DFT results

1. wurtzite GaN, Ga-site Re, net spin 2 μB at charge +2 and 1 μB at charge +1: r2SCAN + one-dimensional multiphonon theory with HSE06 coupling (remark: from an extrapolated curve; other routes probably dominate; depends on where the coupling is taken; such values missed their lab check badly, and real capture can be far faster) direct multiphonon capture cross-section at 300 K (electron capture at charge +2) 3.2e-15 cm²
2. beta-Si3N4 (space group P63/m), Mg on Si's site, net spin 1 μB at charge -1 and 0 μB at charge -2: HISS + one-dimensional multiphonon theory with HSE06 coupling (remark: from an extrapolated curve; near or past the s-wave limit, so it only shows fast capture; such values missed their lab check badly, and real capture can be far faster) direct multiphonon capture cross-section at 300 K (hole capture at charge -2) 8.1e-15 cm²
3. c-Si, Ir interstitial defect, net spin 0 μB at charge +1 and 1 μB at charge 0: HISS + one-dimensional multiphonon theory with HSE06 coupling (remark: the spin is unsure; such values missed their lab check badly, and real capture can be far faster) direct multiphonon capture cross-section at 300 K (hole capture at charge 0) 2.7e-18 cm²
4. monoclinic HfO₂ (space group P2₁/c), Hf-site Cd, net spin 2 μB at charge +2 and 1 μB at charge +1: DD-r2SCAN + one-dimensional multiphonon theory with HSE06 coupling (remark: the same atoms are lower as another defect; the host also self-traps holes; from an extrapolated curve; such values missed their lab check badly, and real capture can be far faster) direct multiphonon capture cross-section at 300 K (hole capture at charge +1) 1.2e-17 cm²
5. 4H-SiC (space group P6₃mc), Si-site Mo, on the quasi-cubic site of Si, net spin 2 μB at charge 0 and 3 μB at charge -1: DD-r2SCAN + one-dimensional multiphonon theory with HSE06 coupling (remark: the spin is unsure; depends on where the coupling is taken; such values missed their lab check badly, and real capture can be far faster) direct multiphonon capture cross-section at 300 K (electron capture at charge 0) 1e-14 cm²
6. InGaZnO₄ (indium gallium zinc oxide) (space group P2/m), Ga-site Pt, with its cations ordered, net spin 1 μB at charge 0 and 0 μB at charge -1: r2SCAN + one-dimensional multiphonon theory with HSE06 coupling (remark: from an extrapolated curve; other routes probably dominate; such values missed their lab check badly, and real capture can be far faster) direct multiphonon capture cross-section at 300 K (hole capture at charge -1) 1.5e-16 cm²
7. beta-Ga2O3 (space group C2/m), vacancy of O next to a vacancy of O, on the O site with 3 Ga neighbours at a mean 1.87 Å and the O site with 3 Ga neighbours at a mean 1.87 Å, net spin 1 μB at charge +1 and 0 μB at charge 0, in a metastable form at charge +1: HSE06 + one-dimensional multiphonon theory (remark: one charge is never the lowest (negative U); the carrier changes its orbital on the way; other routes probably dominate; such values missed their lab check badly, and real capture can be far faster) direct multiphonon capture cross-section at 300 K (electron capture at charge +1) 5.3e-15 cm², direct multiphonon capture cross-section at 150 K (electron capture at charge +1) 2.1e-15 cm², direct multiphonon capture cross-section at 450 K (electron capture at charge +1) 1e-14 cm², direct multiphonon capture coefficient at 300 K (electron capture at charge +1) 1.2e-07 cm³/s, activation energy of the capture cross-section near 300 K (electron capture at charge +1) 0.04 eV
8. bixbyite In₂O₃, O-site S, net spin 1 μB at charge +1 and 0 μB at charge 0: HISS + one-dimensional multiphonon theory with HSE06 coupling (remark: one charge is never the lowest (negative U); the host also self-traps holes; from an extrapolated curve; such values missed their lab check badly, and real capture can be far faster) direct multiphonon capture cross-section at 300 K (hole capture at charge 0) 7.4e-16 cm²